Q: What does DFT-PBE give for SnCuCa (space group Pnma, #62)?
A: The calculated band gap is 0.00 eV.